Calculated properties

* orthorhombic TaNbCN (Pmm2, orthorhombic): PET-OMat-S (machine-learned potential) E_rel (reference: Cm ordering, 75% unlike pairs) -0.474 meV/atom